Computed values

We ran DFT-r2SCAN on the Y2PtGa2(010) surface [C2/m, No. 12] (4.3 Å slab) and found that its work function is 3.48 eV.
When Sb substituting for Te (next to 1 Ga and 2 In) in a sheet of In2Ga4Te3S3 (16.7% Sb-doped) is calculated with HSEsol (remark: doubtful), the work function is 5.66 eV.
When the Ta4Ir(110) surface [I4/m, No. 87] (10.1 Å slab) is calculated with DFT-PBEsol, the work function is 4.09 eV.
When a 2D sheet of CoTeI [Pmmn, No. 59] (3-layer stack) is calculated with DFT-r2SCAN, the work function is 5.24 eV.
When the Pt5Al(110) surface [P4/mmm, No. 123] (5.9 Å slab) is calculated with DFT-PBEsol, the work function is 5.44 eV.
When the V3CoNi2(110) surface [P4/mmm, No. 123] (7.1 Å slab) is calculated with DFT-HSE06, the work function is 4.33 eV.
When a (100)-cut slab of Sc2PdSi2 (roughly 13 angstroms thick, using the ordered phase's crystallographic axes) is calculated with rev-vdW-DF2, the work function is 3.76 eV.
We ran vdW-DF3-opt2 on the (10-11) surface of RuCu2Al6 [P-3m1] (9.9 Å film) and found that its work function is 4.27 eV.